Computed values

compound & space group & method & magnetic moment [Bohr magnetons per atom] \\
\hline
Zr$_3$Pt$_4$ & R-3 & r2SCAN meta-GGA & 0.00 \\
Tl$_{15}$Sr$_{16}$AuBr$_{32}$Cl$_{16}$ & Cm & r²SCAN+rVV10 & 0.00 \\